Computed values

When H interstitial in amorphous In-Ti-O (In:Ti = 5:1) (155-atom cell, configuration 4, Fermi energy at the conduction band edge, ½H2 reference) is calculated with HSE06 (relaxed in HSE06) (remark: a learned potential made the glass; not checked against measurements), the formation energy at the most stable site in charge state +1 is -0.72 eV and the formation energy at the most stable site in charge state -1 (hydride only at charge -1) is 0.53 eV.